Relaxed structures from a DFT study of interstitial Na at the threading edge (a-type) dislocation in ZnO (P63mc)

They can include metastable forms and reference structures, such as a clean host or a free molecule. Learned potentials proposed many of the starting structures, and made any amorphous part.

The defect in the dipole's cell (NaO340Zn340, charge +1), relaxed in r2SCAN:
681
Lattice="27.3351 0 0 1.646 28.0585 -0.0001 0 0 10.4225" pbc="T T T"
Zn 19.61 0.198 0.019
Zn 22.999 0.211 0.02
Zn 16.212 0.312 0.001
Zn 26.439 0.353 0.001
Zn 21.308 2.909 0
Zn 4.545 17.696 0
Zn 21.38 19.559 0.011
Zn 18.584 20.185 0.011
Zn 27.114 20.31 0.034
Zn 15.542 20.375 0.003
Zn 2.886 20.467 0.013
Zn 6.06 20.548 0.003
Zn 12.431 20.494 -0.001
Zn 9.257 20.558 0
Zn 17.664 22.989 0.012
Zn 28.248 23.095 0.032
Zn 4.293 23.241 0.007
Zn 14.293 23.177 0.001
Zn 7.635 23.301 0
Zn 19.51 25.589 0.003
Zn 26.421 25.663 0.002
Zn 2.523 25.845 0.009
Zn 16.095 25.778 0.001
Zn 5.937 25.985 0.001
Zn 24.776 22.868 0.098
Zn 22.943 25.502 0.067
Zn 22.696 21.447 1.78
O 3.376 8.851 1.945
O 11.991 8.879 1.944
O 6.216 9.244 1.931
O 9.156 9.258 1.928
O 19.784 11.311 1.946
O 22.885 11.282 1.945
O 25.965 11.409 1.946
O 16.727 11.485 1.949
O 1.642 11.663 1.946
O 13.719 11.71 1.945
O 4.591 11.974 1.937
O 10.772 11.996 1.936
O 7.68 12.121 1.942
O 21.334 14.115 1.93
O 24.391 14.189 1.933
O 18.311 14.302 1.944
O 15.315 14.549 1.946
O 27.38 14.48 1.945
O 3.033 14.749 1.949
O 12.323 14.78 1.946
O 9.244 14.922 1.95
O 22.846 16.934 1.899
O 19.87 17.1 1.937
O 25.795 17.29 1.948
O 16.904 17.385 1.948
O 21.429 19.889 1.865
O 24.123 20.065 1.883
O 19.62 0.159 2.011
O 22.992 0.174 2.013
O 16.218 0.287 1.993
O 26.448 0.341 1.991
O 2.555 0.51 1.988
O 12.792 0.482 1.987
O 5.984 0.666 1.989
O 9.374 0.657 1.989
O 17.946 2.925 1.985
O 21.307 2.883 1.987
O 24.685 2.925 1.986
O 0.784 3.073 1.98
O 14.551 3.064 1.98
O 4.236 3.275 1.983
O 11.118 3.277 1.983
O 7.681 3.468 1.997
O 19.654 5.639 1.971
O 22.979 5.63 1.971
O 16.324 5.724 1.969
O 26.329 5.701 1.969
O 2.393 5.868 1.968
O 12.951 5.891 1.968
O 5.851 6.168 1.981
O 9.503 6.186 1.981
O 21.327 8.435 1.956
O 18.151 8.504 1.956
O 24.512 8.47 1.955
O 27.66 8.613 1.953
O 15.026 8.663 1.954
O 6.11 14.913 1.951
O 1.461 17.546 1.961
O 13.888 17.587 1.956
O 4.536 17.703 1.962
O 10.808 17.721 1.957
O 7.671 17.763 1.96
O 18.603 20.217 1.968
O 27.107 20.338 1.99
O 15.561 20.38 1.967
O 2.882 20.465 1.976
O 6.06 20.545 1.969
O 12.44 20.496 1.965
O 9.26 20.555 1.966
O 21.158 22.753 2.019
O 17.679 22.982 1.996
O 28.258 23.087 2.01
O 4.298 23.228 1.985
O 14.298 23.166 1.982
O 7.637 23.29 1.979
O 10.963 23.269 1.977
O 19.501 25.577 2.002
O 26.471 25.693 1.997
O 2.532 25.829 1.996
O 16.097 25.761 1.991
O 12.694 25.936 1.986
O 5.94 25.969 1.988
O 9.318 26.006 1.985
O 24.826 22.919 2.084
O 22.956 25.441 2.081
Zn 24.838 24.829 2.547
Zn 19.616 2.059 2.609
Zn 23.003 2.077 2.609
Zn 16.212 2.178 2.604
Zn 26.441 2.226 2.605
Zn 2.557 2.397 2.601
Zn 12.784 2.371 2.599
Zn 6 2.561 2.6
Zn 9.36 2.553 2.6
Zn 17.968 4.807 2.597
Zn 21.314 4.765 2.6
Zn 24.669 4.809 2.598
Zn 0.73 4.949 2.595
Zn 14.6 4.942 2.594
Zn 4.176 5.149 2.596
Zn 11.173 5.155 2.595
Zn 7.68 5.375 2.599
Zn 19.719 7.507 2.596
Zn 22.93 7.499 2.596
Zn 16.539 7.584 2.594
Zn 26.13 7.563 2.594
Zn 1.935 7.693 2.592
Zn 13.428 7.715 2.591
Zn 4.956 7.885 2.59
Zn 10.418 7.899 2.589
Zn 21.326 10.291 2.592
Zn 24.466 10.325 2.591
Zn 18.199 10.358 2.592
Zn 15.14 10.518 2.588
Zn 27.561 10.466 2.59
Zn 3.237 10.7 2.582
Zn 12.134 10.729 2.579
Zn 6.176 11.073 2.597
Zn 9.193 11.085 2.596
Zn 22.887 13.125 2.584
Zn 19.763 13.153 2.587
Zn 16.721 13.336 2.585
Zn 25.985 13.253 2.584
Zn 1.642 13.515 2.583
Zn 13.729 13.564 2.58
Zn 4.627 13.812 2.593
Zn 10.737 13.834 2.592
Zn 7.681 13.954 2.6
Zn 21.311 15.939 2.574
Zn 24.437 16.018 2.573
Zn 18.279 16.141 2.586
Zn 27.395 16.329 2.587
Zn 15.315 16.402 2.586
Zn 3.056 16.594 2.598
Zn 12.3 16.627 2.593
Zn 6.124 16.757 2.602
Zn 9.227 16.766 2.599
Zn 22.867 18.721 2.584
Zn 19.906 18.919 2.615
Zn 25.697 19.14 2.584
Zn 17.007 19.235 2.593
Zn 1.377 19.394 2.61
Zn 13.959 19.438 2.597
Zn 4.497 19.555 2.604
Zn 7.664 19.616 2.601
Zn 10.832 19.574 2.598
Zn 19.329 21.972 2.572
Zn 26.572 22.147 2.579
Zn 15.934 22.212 2.588
Zn 2.651 22.315 2.598
Zn 5.985 22.406 2.599
Zn 9.296 22.417 2.597
Zn 12.603 22.351 2.593
Zn 21.134 24.691 2.561
Zn 17.738 24.85 2.618
Zn 14.347 25.037 2.603
Zn 28.214 24.953 2.626
Zn 4.275 25.1 2.608
Zn 10.987 25.139 2.602
Zn 7.639 25.16 2.604
Zn 22.952 27.374 2.632
Zn 19.525 27.475 2.618
Zn 16.099 27.648 2.604
Zn 26.415 27.577 2.615
Zn 2.525 27.714 2.607
Zn 12.687 27.821 2.601
Zn 5.953 27.853 2.603
Zn 9.323 27.887 2.604
Zn 7.691 8.393 2.773
Na 23.107 23.206 3.667
O 4.946 7.882 4.545
O 10.436 7.893 4.544
O 3.245 10.697 4.548
O 12.128 10.725 4.546
O 6.201 11.016 4.545
O 9.173 11.031 4.543
O 22.89 13.126 4.544
O 19.758 13.153 4.547
O 25.995 13.249 4.546
O 21.311 15.94 4.525
O 24.445 16.019 4.528
O 18.288 16.147 4.547
O 22.849 18.735 4.507
O 19.617 2.072 4.597
O 23.004 2.093 4.597
O 16.222 2.179 4.592
O 26.429 2.231 4.592
O 2.549 2.412 4.59
O 12.79 2.382 4.589
O 5.992 2.559 4.594
O 9.364 2.551 4.594
O 17.972 4.818 4.578
O 21.314 4.777 4.58
O 24.666 4.824 4.578
O 14.606 4.95 4.577
O 0.723 4.961 4.577
O 4.176 5.163 4.583
O 11.172 5.166 4.583
O 7.677 5.331 4.601
O 19.721 7.512 4.563
O 22.928 7.506 4.563
O 16.545 7.585 4.559
O 26.126 7.568 4.559
O 1.93 7.694 4.553
O 13.438 7.711 4.553
O 7.697 8.063 4.605
O 21.325 10.293 4.555
O 24.469 10.326 4.554
O 18.196 10.357 4.555
O 15.137 10.51 4.553
O 27.566 10.461 4.553
O 16.716 13.331 4.55
O 1.655 13.508 4.551
O 13.717 13.554 4.55
O 4.646 13.788 4.552
O 10.722 13.811 4.55
O 7.682 13.928 4.553
O 27.4 16.327 4.554
O 15.313 16.392 4.556
O 3.069 16.579 4.563
O 12.293 16.613 4.559
O 6.129 16.743 4.563
O 9.224 16.753 4.561
O 19.953 18.95 4.557
O 17.021 19.225 4.564
O 25.699 19.157 4.553
O 1.386 19.38 4.582
O 13.964 19.428 4.57
O 4.501 19.546 4.576
O 7.665 19.611 4.572
O 10.833 19.567 4.57
O 19.263 21.988 4.599
O 26.695 22.14 4.607
O 15.918 22.212 4.589
O 2.682 22.316 4.593
O 5.992 22.41 4.585
O 9.296 22.42 4.581
O 12.6 22.352 4.582
O 21.27 24.586 4.611
O 24.696 24.714 4.623
O 17.781 24.865 4.613
O 14.361 25.049 4.595
O 28.168 24.972 4.623
O 4.26 25.116 4.599
O 10.99 25.15 4.589
O 7.635 25.173 4.591
O 19.552 27.448 4.612
O 22.956 27.396 4.63
O 26.386 27.555 4.61
O 2.51 27.728 4.598
O 16.111 27.659 4.596
O 12.693 27.83 4.592
O 5.944 27.865 4.594
O 9.322 27.897 4.592
Zn 5.896 6.205 5.148
Zn 9.453 6.229 5.146
O 22.651 21.593 5.117
Zn 19.61 0.208 5.233
Zn 22.994 0.232 5.234
Zn 16.22 0.302 5.214
Zn 26.445 0.365 5.221
Zn 2.558 0.537 5.21
Zn 12.79 0.504 5.207
Zn 5.984 0.677 5.207
Zn 9.375 0.668 5.205
Zn 21.305 2.916 5.214
Zn 17.94 2.954 5.208
Zn 24.689 2.96 5.207
Zn 0.786 3.097 5.202
Zn 14.548 3.083 5.199
Zn 4.242 3.299 5.196
Zn 11.113 3.301 5.194
Zn 7.681 3.452 5.198
Zn 22.981 5.647 5.196
Zn 16.314 5.736 5.187
Zn 19.65 5.655 5.196
Zn 26.336 5.716 5.187
Zn 2.412 5.879 5.171
Zn 12.931 5.899 5.168
Zn 21.326 8.438 5.195
Zn 18.151 8.502 5.194
Zn 24.513 8.471 5.194
Zn 27.66 8.606 5.191
Zn 15.03 8.654 5.19
Zn 3.368 8.845 5.188
Zn 12.005 8.873 5.186
Zn 6.236 9.197 5.202
Zn 9.147 9.213 5.199
Zn 19.78 11.305 5.195
Zn 22.887 11.277 5.194
Zn 25.973 11.4 5.193
Zn 16.72 11.476 5.19
Zn 1.649 11.652 5.188
Zn 13.714 11.698 5.188
Zn 4.608 11.948 5.19
Zn 10.76 11.972 5.189
Zn 7.682 12.101 5.2
Zn 21.332 14.105 5.192
Zn 24.403 14.179 5.188
Zn 18.3 14.293 5.187
Zn 15.3 14.532 5.189
Zn 27.395 14.467 5.187
Zn 3.053 14.727 5.196
Zn 12.309 14.762 5.194
Zn 6.118 14.899 5.202
Zn 9.241 14.909 5.201
Zn 22.852 16.923 5.176
Zn 19.876 17.09 5.179
Zn 25.802 17.281 5.175
Zn 16.892 17.367 5.2
Zn 1.479 17.519 5.211
Zn 13.878 17.569 5.201
Zn 4.547 17.691 5.211
Zn 10.803 17.712 5.205
Zn 7.674 17.756 5.208
Zn 21.466 19.923 5.247
Zn 24.117 20.055 5.213
Zn 18.585 20.196 5.217
Zn 27.135 20.3 5.237
Zn 15.557 20.366 5.214
Zn 2.899 20.457 5.225
Zn 6.068 20.546 5.214
Zn 12.438 20.492 5.21
Zn 9.263 20.556 5.211
Zn 17.622 22.997 5.233
Zn 28.352 23.107 5.248
Zn 4.325 23.245 5.224
Zn 14.284 23.176 5.214
Zn 7.644 23.302 5.213
Zn 10.962 23.279 5.211
Zn 19.55 25.567 5.223
Zn 26.423 25.708 5.24
Zn 16.098 25.783 5.218
Zn 2.533 25.858 5.226
Zn 5.942 25.989 5.214
Zn 9.319 26.021 5.21
Zn 12.693 25.952 5.21
Zn 22.942 25.556 5.302
Zn 20.92 22.754 5.364
Zn 25.291 23.072 5.493
O 6.216 9.243 7.142
O 9.156 9.258 7.14
O 4.591 11.973 7.149
O 10.771 11.995 7.147
O 21.335 14.116 7.146
O 24.393 14.188 7.144
O 18.309 14.299 7.15
O 22.85 16.934 7.12
O 19.869 17.087 7.132
O 25.803 17.277 7.139
O 19.621 0.172 7.221
O 22.991 0.181 7.221
O 16.224 0.281 7.204
O 26.423 0.309 7.207
O 2.545 0.501 7.2
O 12.795 0.479 7.199
O 5.98 0.663 7.201
O 9.374 0.656 7.201
O 17.945 2.928 7.196
O 21.309 2.884 7.2
O 24.686 2.925 7.196
O 0.776 3.06 7.193
O 14.552 3.061 7.191
O 4.232 3.27 7.195
O 11.119 3.276 7.195
O 7.68 3.466 7.209
O 19.654 5.639 7.182
O 22.981 5.629 7.182
O 16.323 5.725 7.18
O 26.329 5.7 7.18
O 2.39 5.863 7.179
O 12.952 5.89 7.179
O 5.849 6.165 7.192
O 9.503 6.185 7.193
O 21.327 8.434 7.168
O 18.151 8.503 7.167
O 24.513 8.47 7.167
O 27.661 8.612 7.164
O 15.026 8.662 7.164
O 3.375 8.848 7.157
O 11.991 8.878 7.155
O 19.784 11.311 7.158
O 22.885 11.281 7.156
O 25.966 11.407 7.157
O 16.726 11.484 7.158
O 1.643 11.66 7.157
O 13.718 11.71 7.156
O 7.679 12.121 7.153
O 15.313 14.548 7.158
O 27.384 14.476 7.155
O 3.035 14.748 7.16
O 12.322 14.78 7.157
O 6.11 14.913 7.162
O 9.244 14.922 7.161
O 16.9 17.387 7.166
O 1.463 17.543 7.175
O 13.886 17.586 7.166
O 4.536 17.705 7.173
O 10.807 17.722 7.168
O 7.671 17.763 7.171
O 21.442 19.985 7.2
O 24.155 20.099 7.168
O 18.582 20.22 7.172
O 27.116 20.329 7.192
O 15.559 20.379 7.176
O 2.88 20.47 7.188
O 6.059 20.547 7.181
O 12.438 20.496 7.175
O 9.259 20.556 7.177
O 17.673 22.979 7.217
O 28.229 23.069 7.226
O 4.287 23.226 7.202
O 14.296 23.166 7.195
O 7.633 23.29 7.192
O 10.961 23.269 7.19
O 19.549 25.558 7.215
O 26.366 25.608 7.223
O 2.505 25.814 7.209
O 16.107 25.758 7.205
O 12.696 25.935 7.197
O 5.931 25.965 7.2
O 9.316 26.005 7.197
Zn 22.848 21.662 7.266
O 21.096 22.78 7.339
O 24.789 22.85 7.302
O 22.943 25.49 7.269
Zn 22.84 18.748 7.719
Zn 19.926 18.922 7.747
Zn 19.614 2.066 7.824
Zn 23.008 2.078 7.825
Zn 16.214 2.172 7.814
Zn 26.431 2.203 7.816
Zn 2.552 2.39 7.812
Zn 12.786 2.369 7.81
Zn 5.998 2.558 7.811
Zn 9.359 2.552 7.811
Zn 17.967 4.809 7.81
Zn 21.315 4.766 7.812
Zn 24.671 4.808 7.81
Zn 0.727 4.939 7.806
Zn 14.6 4.94 7.804
Zn 4.174 5.145 7.808
Zn 11.174 5.154 7.806
Zn 7.679 5.374 7.81
Zn 19.719 7.507 7.807
Zn 22.93 7.499 7.807
Zn 16.538 7.585 7.805
Zn 26.13 7.561 7.806
Zn 1.935 7.689 7.803
Zn 13.428 7.714 7.801
Zn 4.956 7.882 7.801
Zn 10.418 7.899 7.8
Zn 21.326 10.291 7.802
Zn 24.467 10.325 7.802
Zn 18.198 10.359 7.802
Zn 15.139 10.518 7.798
Zn 27.561 10.464 7.8
Zn 3.238 10.697 7.793
Zn 12.133 10.728 7.791
Zn 6.177 11.072 7.809
Zn 9.193 11.085 7.808
Zn 22.888 13.124 7.792
Zn 19.761 13.154 7.794
Zn 16.722 13.335 7.794
Zn 25.986 13.252 7.793
Zn 1.645 13.512 7.794
Zn 13.727 13.564 7.793
Zn 4.628 13.811 7.805
Zn 10.737 13.834 7.803
Zn 7.681 13.954 7.811
Zn 21.31 15.943 7.785
Zn 24.442 16.019 7.78
Zn 18.281 16.141 7.787
Zn 27.398 16.323 7.798
Zn 15.312 16.401 7.799
Zn 3.06 16.592 7.811
Zn 12.299 16.626 7.804
Zn 6.124 16.757 7.813
Zn 9.227 16.767 7.81
Zn 25.718 19.111 7.792
Zn 17.006 19.235 7.817
Zn 1.384 19.389 7.827
Zn 13.957 19.438 7.807
Zn 4.496 19.557 7.816
Zn 7.663 19.618 7.812
Zn 10.831 19.575 7.809
Zn 19.309 21.946 7.829
Zn 15.93 22.21 7.805
Zn 2.639 22.316 7.824
Zn 5.98 22.407 7.814
Zn 9.293 22.418 7.81
Zn 12.601 22.351 7.807
Zn 17.768 24.853 7.813
Zn 28.166 24.946 7.826
Zn 14.353 25.038 7.813
Zn 4.26 25.1 7.82
Zn 10.988 25.14 7.813
Zn 7.635 25.161 7.815
Zn 19.535 27.457 7.821
Zn 26.387 27.514 7.827
Zn 16.104 27.646 7.816
Zn 2.513 27.701 7.821
Zn 5.948 27.85 7.815
Zn 12.688 27.82 7.813
Zn 9.322 27.886 7.815
Zn 26.585 22.093 7.893
Zn 21.218 24.673 7.869
Zn 24.679 24.729 7.908
Zn 22.952 27.402 7.861
Zn 7.691 8.393 7.986
O 21.306 15.931 9.742
O 24.461 16.003 9.738
O 18.242 16.104 9.75
O 22.874 18.705 9.67
O 19.818 18.835 9.703
O 19.617 2.068 9.812
O 23.005 2.082 9.813
O 16.218 2.186 9.802
O 26.429 2.226 9.801
O 2.549 2.409 9.8
O 12.788 2.382 9.8
O 5.992 2.558 9.805
O 9.363 2.55 9.805
O 17.972 4.816 9.79
O 21.315 4.772 9.792
O 24.667 4.819 9.79
O 0.723 4.958 9.787
O 14.605 4.952 9.788
O 4.176 5.162 9.794
O 11.171 5.166 9.794
O 7.676 5.331 9.811
O 19.722 7.509 9.774
O 22.929 7.503 9.774
O 16.544 7.583 9.77
O 26.126 7.565 9.771
O 1.931 7.692 9.764
O 13.435 7.71 9.764
O 4.946 7.881 9.757
O 10.435 7.893 9.755
O 7.697 8.063 9.817
O 21.326 10.289 9.765
O 24.47 10.323 9.765
O 18.194 10.352 9.766
O 15.13 10.504 9.764
O 27.569 10.457 9.764
O 3.247 10.696 9.759
O 12.125 10.725 9.758
O 6.2 11.017 9.756
O 9.172 11.031 9.754
O 19.755 13.145 9.756
O 22.893 13.119 9.754
O 26.001 13.242 9.756
O 16.7 13.315 9.759
O 1.66 13.505 9.762
O 13.712 13.553 9.762
O 4.646 13.79 9.763
O 10.719 13.812 9.762
O 7.68 13.929 9.764
O 27.408 16.318 9.765
O 15.298 16.391 9.768
O 3.067 16.583 9.776
O 12.286 16.614 9.77
O 6.126 16.746 9.774
O 9.22 16.755 9.772
O 25.728 19.114 9.756
O 17.001 19.233 9.787
O 1.372 19.39 9.798
O 13.955 19.43 9.78
O 4.49 19.553 9.788
O 7.659 19.614 9.783
O 10.828 19.569 9.781
O 19.335 21.962 9.846
O 15.937 22.215 9.806
O 2.63 22.324 9.815
O 5.975 22.413 9.799
O 9.292 22.422 9.794
O 12.603 22.354 9.795
O 17.77 24.858 9.813
O 14.357 25.048 9.804
O 28.171 24.961 9.816
O 4.256 25.113 9.808
O 10.988 25.15 9.8
O 7.633 25.172 9.801
O 19.539 27.467 9.818
O 26.389 27.539 9.817
O 2.509 27.721 9.81
O 16.108 27.658 9.808
O 12.691 27.83 9.803
O 5.943 27.862 9.804
O 9.321 27.896 9.804
O 26.562 22.138 9.875
O 21.222 24.662 9.88
O 24.705 24.75 9.894
O 22.953 27.383 9.856
O 23.023 21.802 10.205
Zn 24.139 20.045 10.317
Zn 2.555 0.533 10.42
Zn 12.787 0.504 10.418
Zn 5.982 0.676 10.417
Zn 9.373 0.667 10.416
Zn 17.94 2.952 10.419
Zn 24.69 2.954 10.419
Zn 0.784 3.093 10.41
Zn 14.544 3.086 10.41
Zn 4.24 3.298 10.407
Zn 11.112 3.301 10.405
Zn 7.68 3.451 10.409
Zn 22.982 5.644 10.407
Zn 16.314 5.733 10.398
Zn 19.652 5.651 10.407
Zn 26.336 5.713 10.398
Zn 2.411 5.877 10.382
Zn 12.93 5.898 10.38
Zn 5.896 6.205 10.359
Zn 9.452 6.229 10.357
Zn 21.327 8.434 10.406
Zn 18.151 8.498 10.405
Zn 24.513 8.467 10.405
Zn 15.028 8.65 10.402
Zn 27.661 8.603 10.402
Zn 3.368 8.844 10.399
Zn 12.004 8.873 10.398
Zn 6.235 9.197 10.413
Zn 9.147 9.214 10.411
Zn 19.779 11.297 10.406
Zn 22.888 11.271 10.406
Zn 25.976 11.393 10.404
Zn 16.714 11.464 10.403
Zn 1.651 11.649 10.4
Zn 13.712 11.697 10.398
Zn 4.608 11.95 10.401
Zn 10.759 11.973 10.4
Zn 7.681 12.102 10.412
Zn 21.332 14.09 10.4
Zn 24.409 14.164 10.4
Zn 18.284 14.26 10.404
Zn 15.296 14.531 10.398
Zn 27.4 14.46 10.399
Zn 3.052 14.73 10.407
Zn 12.306 14.764 10.405
Zn 6.117 14.901 10.413
Zn 9.239 14.91 10.412
Zn 22.869 16.888 10.38
Zn 19.823 17.003 10.409
Zn 25.813 17.261 10.406
Zn 16.88 17.368 10.401
Zn 1.476 17.526 10.419
Zn 13.869 17.573 10.414
Zn 10.798 17.714 10.417
Zn 7.671 17.758 10.419
Zn 21.113 22.755 10.363
Zn 10.961 23.279 10.421
Zn 9.317 26.02 10.421
Zn 12.691 25.951 10.421
